compound & system & theory & remark & result \\
\hline
gaseous MnI(CO)5⁻ & anion of: pentacarbonyliodomanganese & ωB97M-V//ωB97X-D3(BJ) & - & ground-state spin multiplicity 2 \\
the reaction MoCp(CO)2(NO)* → MoCp(CO)(NO)* + CO* on Mo(111) & - & r2SCAN+rVV10//rev-vdW-DF2 & the same calculation in rev-vdW-DF2 missed its lab check; it probably has a faster way to split & activation barrier from the adsorbed reactant 0.14 eV; energy of the transition state relative to the gas-phase reactant -6.09 eV \\
bare Ru(0001) & bis(ethylcyclopentadienyl)ruthenium adsorbed on a full inhibitor layer of C6H6 (bound by C6H6 → C6H6*; 2.5 per nm²), less one molecule per cell,, 1.57 nm² cell & transition-state theory on r2SCAN+rVV10 & not checked against measurements; with estimated vibrations & Arrhenius activation energy of molecular desorption (250 °C) 0.84 eV; log10 of the prefactor of molecular desorption in s⁻¹ (250 °C) 18.2; log10 of the rate constant of molecular desorption in s⁻¹ (150 °C) 8.2; log10 of the rate constant of molecular desorption in s⁻¹ (250 °C) 10.2; log10 of the rate constant of molecular desorption in s⁻¹ (350 °C) 11.5 \\
clean Pt(111) & C atom (in C9H9O3Ru; bonded to 2 H, C and Ru; C-C 1.43 Å, C-Ru 2.18 Å) of the adsorbed product of the step Ru(dmbd)(CO)3 → C9H9O3Ru* + H* (Ru(dmbd)(CO)3 dissociates at a C-H bond of one of the diene's methyls; dmbd = 2,3-dimethylbutadiene), at a coverage of 0.94/nm² & r2SCAN ΔSCF on r2SCAN+rVV10 geometries & not checked against measurements; the program warned about the relaxation's electronic state; the product may have lower forms & initial-state part of the C 1s shift (relative to C bonded to 2 H, C and Ru in gaseous Ru(dmbd)(CO)3, after adding the adsorbate-free surface's work function) 1.93 eV \\
pristine (101) face of TiO₂ in the anatase structure & ordered monolayer of the carboxylic acid C7H6O2 (R-COOH → RCOO* + H*, R = phenyl, H* on a surface anion), packing density 3.45 molecules/nm², 2 per supercell & rev-vdW-DF2 & not checked against measurements & reaction energy per molecule (from the uncoated surface and the gas, negative if favourable) -1.55 eV; reaction energy per area (from the uncoated surface and the gas, negative if favourable) -5.4 eV/nm² \\
gas-phase dissociation (CF3)2CHOH⁻ (rearranged) → CF3CH(O)CF3⁻ + H & parent molecule: hexafluoroisopropanol & ωB97M-V//ωB97X-D3(BJ) & not checked against measurements & dissociation energy at 0 K 1.46 eV \\
Pca2₁ ZrO₂ with 6.25% Al on cation sites, compensated by vacancies on 1.56% of O sites & (001) film, equibiaxial strain -3%, one SQS realization, cell contents Zr₃₀Al₂O₆₃ & r2SCAN+rVV10 & - & mean Bader charge of Al 2.60 e; mean Bader charge of Zr 2.68 e; mean Bader charge of O -1.36 e \\
c-Si (Fd-3m) at a substitutional Sb doping level of 3.9×10²⁰ cm⁻³ (atomic fraction 0.781%) & periodic dopants in the neutral charge state, lattice vectors of the r2SCAN-relaxed undoped host, spin-orbit effects omitted & LAK on r2SCAN geometries & the same calculation in HSE06 missed its lab check & optical effective mass (undoped host with as many electrons in rigid bands) 0.341 m_e; unscreened plasma energy (undoped host with as many electrons in rigid bands) 1.25 eV \\
rutile-type TiO₂ with 1 Ge substituted for Ti per 8 formula units & (110) film, -2% biaxial strain, space group C2/m, ideal rutile axes with a ≤ b & PBEsol & the same calculation in PBEsol on the r2SCAN+rVV10 structure missed its lab check; for one orientation of the dopants & optical permittivity along a 6.45; optical permittivity along b 6.45; optical permittivity along c 7.77 \\
bare GaAs (110) substrate & surface Ga atom (bonded to 3 As, and to O of the adsorbate; 0.5 Å below the adsorbate-free surface's top heavy atom; one of 2 alike) beside intact adsorbed MoO2Cl2, at a coverage of 0.74/nm² & PBEsol ΔSCF on r2SCAN+rVV10 geometries & its lab check passed, but had no case like this & core-level Ga 2p3/2 binding-energy shift (relative to the substrate's own line) 0.09 eV \\
AlMe2Cl adsorbed on bare Ge(100), with buckled dimers (p(2×2)) & coverage 0.78 × 10¹⁴ cm⁻², molecular state & r2SCAN+rVV10 & at best metastable, as a reacted form is lower in r2SCAN+rVV10 & deformation energy of the surface 0.30 eV; deformation energy of the adsorbate 0.92 eV; interaction energy of the deformed adsorbate and surface -2.75 eV; nonlocal dispersion term of the adsorption energy -0.32 eV \\
gaseous CuCl(PH3) & name: chloro(phosphine)copper & ωB97X-D3(BJ) & - & Hirshfeld charge on the Cu atom 0.26 e; Hirshfeld charge on the Cl atom -0.46 e; Hirshfeld charge on the phosphine ligand 0.20 e \\